r2SCAN ΔSCF on r2SCAN+rVV10 geometries predicts that a surface Al atom (bonded to F and 4 O, and to O of the adsorbate; 1.7 Å below the adsorbate-free surface's top heavy atom) beside intact adsorbed iPrOH on amorphous Al2O3 surface at a coverage of 7.2 F atoms per nm² (surface coverage 0.90 nm⁻²) (remark: its lab check passed, but had no case like this; one small patch, and a learned potential made the glass; the surface is metastable, as it has a lower form; its calibration, in a metal, may not carry over) has a core-level Al 2p3/2 binding energy (from the vacuum level of the adsorbate-free surface, calibrated to one measured line) of 81.84 eV.

PBEsol ΔSCF on r2SCAN+rVV10 geometries predicts that an Al atom (bonded to H and N, and to 2 Ni of the surface) of intact adsorbed AlH3(NMe3) on bare NiAl (110) substrate (surface coverage 1.08 nm⁻²) (remark: its lab check passed, but had no case like this; its calibration, in a metal, may not carry over) has a core-level Al 2p3/2 binding energy (from the Fermi level, calibrated to one measured line) of 73.17 eV.

RPBE ΔSCF on r2SCAN+rVV10 geometries gives a surface Al atom (bonded to 6 Ru and 2 Al, and to F of the adsorbate; 0.1 Å above the adsorbate-free surface's top heavy atom) beside reacted SF6 (split into F3S (on Ru), 2 × F (on Al and Ru) and F (on Al)) on bare RuAl (110) substrate (surface coverage 1.00 nm⁻²) (remark: its lab check passed, but had no case like this; its calibration, in a metal, may not carry over; other products may be lower) a core-level Al 2p3/2 binding energy (from the Fermi level, calibrated to one measured line) of 72.33 eV.

PBEsol ΔSCF on r2SCAN+rVV10 geometries gives an Al atom (in CH3AlCl; bonded to C and Cl, and to 2 N of the surface) of the adsorbed product of the step N-H* + AlMe2Cl → N-AlMeCl* + CH4 on AlN(10-10) with one NH2 adsorbed at each top-layer Al site and one H at each top-layer N site (surface coverage 1.08 nm⁻²) (remark: its lab check passed, but had no case like this; its calibration, in a metal, may not carry over; the product may have lower forms) a core-level Al 2p3/2 binding energy (from the vacuum level of the adsorbate-free surface, calibrated to one measured line) of 77.81 eV.

r2SCAN ΔSCF on r2SCAN+rVV10 geometries gives a surface Al atom (bonded to 9 Al, and to Hf of the adsorbate; level with the adsorbate-free surface's top heavy atom; one of 3 alike) beside the adsorbed product of the step HfCl4 → HfCl3* + Cl* on clean Al(111) surface (surface coverage 0.91 nm⁻²) (remark: its lab check passed, but had no case like this; the product may have lower forms) a core-level Al 2p3/2 binding energy (from the Fermi level, calibrated to one measured line) of 72.43 eV, a core-level Al 2p3/2 binding-energy shift (relative to the substrate's own line) of -0.22 eV, an initial-state part of the Al 2p3/2 shift (relative to the substrate's own line) of -0.22 eV and a final-state (screening) part of the Al 2p3/2 shift (relative to the substrate's own line) of 0.00 eV.

RPBE ΔSCF on r2SCAN+rVV10 geometries predicts that an Al atom (bonded to O and 2 C, and to O of the surface) of intact adsorbed AlMe2(OiPr) on Ru(0001), with a quarter layer of O in hcp hollows (2×2) (coverage 0.99 per nm²) (remark: its lab check passed, but had no case like this; its calibration, in a metal, may not carry over) has a core-level Al 2p3/2 binding energy (from the Fermi level, calibrated to one measured line) of 72.67 eV.

PBEsol ΔSCF on r2SCAN+rVV10 geometries gives an Al atom (in C4H10AlO; bonded to O and C, and to Ni and Si of the surface) of reacted AlMe2(OiPr) (split into C4H10AlO (on Ni and Si) and CH3 (on Si)) on NiSi(010) (clean surface, Pnma indexing, b = shortest axis) (surface coverage 0.44 nm⁻²) (remark: its lab check passed, but had no case like this; the thin slab distorts; the surface is metastable, as it has a lower form; its calibration, in a metal, may not carry over; other products may be lower) a core-level Al 2p3/2 binding energy (from the Fermi level, calibrated to one measured line) of 72.87 eV.

PBEsol ΔSCF on r2SCAN+rVV10 geometries gives an Al atom (bonded to 3 Cl, and to 3 O of the surface) of intact adsorbed AlCl3 on 4H-SiC(0001) surface with one OH bonded to each topmost Si atom (surface coverage 1.02 nm⁻²) (remark: its lab check passed, but had no case like this; an idealized termination; its calibration, in a metal, may not carry over) a core-level Al 2p3/2 binding energy (from the vacuum level of the adsorbate-free surface, calibrated to one measured line) of 79.49 eV.